{"compound": "0.5 ML O(3-fold hollow)/W(110)-(2×1)", "system": "surface W atom (bonded to O and 10 W, and to Cl of the adsorbate; 1.1 Å below the adsorbate-free surface's top heavy atom; one of 4 alike) beside the adsorbed product of the step TiCl4 → TiCl3* + Cl*, coverage 0.88 per nm²", "method": "r2SCAN ΔSCF on r2SCAN+rVV10 geometries", "remark": "its lab check passed, but had no case like this; the product may have lower forms", "W 4f7/2 core-level binding energy relative to EF (calibrated against one experimental peak) [eV]": 31.53, "W 4f7/2 core-level shift with respect to the substrate line [eV]": 0.14, "initial-state component of the W 4f7/2 binding energy shift with respect to the substrate line [eV]": 0.32, "relaxation contribution to the W 4f7/2 chemical shift with respect to the substrate peak [eV]": -0.18}